Calculated properties

formula, space group, case, functional, remark, migration barrier for diffusion within the (010) plane (without zero-point energy) [eV], migration barrier for diffusion within the (010) plane (with zero-point energy from r2SCAN) [eV]
ZrSi2, Cmcm, "migration of the S interstitial, resting state: S_Si + kicked-out Si", PBEsol on rescaled r²SCAN geometries, not checked against measurements, 1.08, 1.07